First-principles data

crystal & case & method & remark & E(adsorbed products) − E(separated reactants), with the surface annealed [eV] \\
\hline
Ru(0001) with a (2×2) overlayer of 0.25 ML O in hcp hollow sites & reaction Ru(EtCp)2 → C14H17Ru* + H* (by C-H scission, with the H going to the surface's O; Ru(EtCp)2 = bis(ethylcyclopentadienyl)ruthenium), simulation cell cross-section 1.01 nm² & rev-vdW-DF2//r2SCAN+rVV10 & not checked against measurements & -1.17 \\